Within r2SCAN, one impact of a neutral 5 eV H atom on Br/Si(100)-(2×1) (two Br per dimer, one on each atom) (incident along the normal, aimed at a point 0.1 Å from the highest Si atom, on a line that passes 0.77 Å from Br 2.1 Å above the top and 0.10 Å from Si at the top, slab at 0 K) (remark: not checked against measurements; a longer run might end differently; one trajectory, not a mean) is found to have a lasting energy change of the relaxed slab holding the H and whatever left it, at rest, relative to the untouched slab and the free projectile of -0.74 eV.
One impact of a neutral 25 eV F atom on clean m-HfO₂(1̄11) (incident along the normal, on a line that passes 0.80 Å from O 1.2 Å below the top and 1.59 Å from Hf 1.2 Å below the top, slab at 0 K) was studied in r2SCAN+rVV10 on r2SCAN geometries (remark: not checked against measurements; one trajectory, not a mean), where its lasting energy change of the relaxed slab holding the F and whatever left it, at rest, relative to the untouched slab and the free projectile equals -1.53 eV.
Within RPBE on r2SCAN geometries, one impact of a neutral 25 eV N atom on β-Si₃N₄(0001), bare and reconstructed (incident along the normal, on a line that passes 1.78 Å from N 0.8 Å below the top and 0.46 Å from Si 1.9 Å below the top, slab at 0 K) (remark: not checked against measurements; one trajectory, not a mean) is found to have a lasting energy change of the relaxed slab holding the N and whatever left it, at rest, relative to the untouched slab and the free projectile of -1.77 eV.
Within PBEsol on r2SCAN geometries, one impact of a neutral 50 eV Ar atom on p(2×1)-O/Mo(110) with O at 0.5 ML in 3-fold hollow sites (incident along the normal, aimed at a point 0.1 Å from the highest Mo atom, on a line that passes 1.77 Å from O 1.1 Å above the top and 1.78 Å from O 1.1 Å above the top, slab at 0 K) (remark: not checked against measurements; one trajectory, not a mean) is found to have a post-impact energy of the relaxed slab and all species leaving it, kinetic energy excluded, with respect to the original slab and the isolated projectile of 0.72 eV.
Within r2SCAN, one impact of a neutral 25 eV He atom on bare W(100) (incident along the normal, on a line that passes 0.90 Å from W at the top and 1.31 Å from W 1.5 Å below the top, slab at 0 K) (remark: not checked against measurements; one trajectory, not a mean) is found to have a lasting energy change of the relaxed slab holding the He and whatever left it, at rest, relative to the untouched slab and the free projectile of 6.23 eV.
Within RPBE on r2SCAN geometries, one impact of a neutral 50 eV Ar atom on α-quartz SiO2(0001) with 9.7 geminal silanols per nm², after 6.3 exchanges per nm² of OH for Cl (incident along the normal, on a line that passes 1.52 Å from Cl 0.7 Å above the top and 1.33 Å from O 2.2 Å below the top, slab at 0 K) (remark: not checked against measurements; one trajectory, not a mean) is found to have a lasting energy change of the relaxed slab holding the Ar and whatever left it, at rest, relative to the untouched slab and the free projectile of 4.39 eV.
Within r2SCAN+rVV10 on r2SCAN geometries, one impact of a neutral 25 eV Ar atom on dimerized Si₀.₅Ge₀.₅(100) (2×1) with one H adsorbed on every dimer atom (incident along the normal, aimed at a point 0.1 Å from the highest Si atom, on a line that passes 0.50 Å from H 1.4 Å above the top and 0.10 Å from Si at the top, slab at 0 K) (remark: not checked against measurements; a longer run might end differently; not converged with the k-mesh; one trajectory, not a mean) is found to have a post-impact energy of the relaxed slab and all species leaving it, kinetic energy excluded, with respect to the original slab and the isolated projectile of 6.81 eV.
Within PBEsol on r2SCAN geometries, one impact of a neutral 50 eV Ar atom on bare Cu(111) (incident along the normal, aimed at a point 0.1 Å from the highest Cu atom, on a line that passes 0.10 Å from Cu at the top and 1.36 Å from Cu 2.1 Å below the top, slab at 0 K) (remark: not checked against measurements; a longer run might end differently; one trajectory, not a mean; too near zero to tell its sign) is found to have a post-impact energy of the relaxed slab and all species leaving it, kinetic energy excluded, with respect to the original slab and the isolated projectile of 0.09 eV.
One impact of a neutral 5 eV O atom on free-standing single-layer hexagonal BN (incident along the normal, on a line that passes 0.71 Å from B at the top and 0.73 Å from N at the top, slab at 0 K) was studied in RPBE on r2SCAN geometries (remark: not checked against measurements; one trajectory, not a mean), where its lasting energy change of the relaxed slab holding the O and whatever left it, at rest, relative to the untouched slab and the free projectile equals -1.33 eV.
One impact of a neutral 50 eV Ar atom on hydroxylated alpha-Al₂O₃(0001) (15.3 bridging OH/nm²) (incident along the normal, on a line that passes 1.44 Å from H 0.8 Å above the top and 0.95 Å from O at the top, slab at 0 K) was studied in PBEsol on r2SCAN geometries (remark: not checked against measurements; a longer run might end differently; one trajectory, not a mean), where its post-impact energy of the relaxed slab and all species leaving it, kinetic energy excluded, with respect to the original slab and the isolated projectile equals 3.73 eV.